{"compound": "ZrSnS3Se", "space_group": "P3m1", "system": "-0.75% uniaxial strain along [1-100]", "method": "PBE+D3(BJ)", "orientationally averaged effective hole mass (harmonic average) [mₑ]": 0.302, "strain energy [meV per atom]": 0.492, "uniaxial stress (+ tensile, − compressive) [GPa]": -0.883}
{"compound": "Ga₂Al₄PAs₅", "space_group": "P3m1", "method": "SCAN", "orientationally averaged effective hole mass (harmonic average) [mₑ]": 0.241}
{"compound": "CdZnSSe", "space_group": "Pmm2", "system": "+1.6% (001) biaxial strain, out-of-plane dimension fixed", "method": "GLLB-SC", "orientationally averaged effective hole mass (harmonic average) [mₑ]": 0.319}
{"compound": "BiSbO₄", "space_group": "Cmmm", "system": "(001) in-plane biaxial strain of -1.6%", "method": "PBEsol", "orientationally averaged effective hole mass (harmonic average) [mₑ]": 0.659, "strain energy [meV per atom]": 6.390, "mean in-plane stress σ∥ (positive = tensile) [GPa]": -4.286}
{"compound": "Cd3SiGe2N6", "space_group": "C2/m", "method": "LDA", "remark": "doubtful", "orientationally averaged effective hole mass (harmonic average) [mₑ]": 0.613}
{"compound": "Al₄Se₃S", "space_group": "P3m1", "method": "PBE+D3(BJ)", "orientationally averaged effective hole mass (harmonic average) [mₑ]": 0.462, "G_VRH [GPa]": 19.09, "Young's modulus E in the Hill approximation [GPa]": 47.62, "C11 [GPa]": 97.09, "C12 [GPa]": 26.37}
{"compound": "Al₄N₃Cl₃", "system": "two-dimensional crystal", "method": "LDA", "orientationally averaged effective hole mass (harmonic average) [mₑ]": 2.215}
{"compound": "calcium cadmium bromide (CaCdBr₄)", "space_group": "P2/m", "method": "PBE+D3(BJ)", "orientationally averaged effective hole mass (harmonic average) [mₑ]": 1.020, "G_VRH [GPa]": 8.43, "Young's modulus E in the Hill approximation [GPa]": 21.65, "ν (Hill average)": 0.284}
{"compound": "Cd₆SeSTe₄", "space_group": "C222", "method": "PBE", "orientationally averaged effective hole mass (harmonic average) [mₑ]": 0.137}
{"compound": "MgSiN2", "space_group": "R3m", "system": "+3% biaxial strain in the (0001) plane", "method": "PBE", "remark": "doubtful", "orientationally averaged effective hole mass (harmonic average) [mₑ]": 0.821}
{"compound": "Ag₃SBr", "space_group": "R3", "system": "using the Ag₃SI cell parameters", "method": "r2SCAN", "remark": "doubtful", "orientationally averaged effective hole mass (harmonic average) [mₑ]": 1.848}
{"compound": "In₄Al₂P₃As₃", "space_group": "Cm", "method": "LDA", "orientationally averaged effective hole mass (harmonic average) [mₑ]": 0.141}
{"compound": "MgGeO₂", "space_group": "P3m1", "method": "PBEsol", "orientationally averaged effective hole mass (harmonic average) [mₑ]": 2.618}
{"compound": "In₅GaAs₂P₄", "space_group": "P1", "method": "PBE+D3", "orientationally averaged effective hole mass (harmonic average) [mₑ]": 0.107}
{"compound": "ZrTiO4", "space_group": "P4/mmm", "method": "LDA", "remark": "doubtful", "orientationally averaged effective hole mass (harmonic average) [mₑ]": 0.601}
{"compound": "W₂MoS₄Se₂", "space_group": "P3m1", "system": "uniaxial strain ∥ [0001]: -1%", "method": "PBE+D3(BJ)", "orientationally averaged effective hole mass (harmonic average) [mₑ]": 0.686, "strain energy [meV per atom]": 0.432, "uniaxial stress (+ tensile, − compressive) [GPa]": -0.624}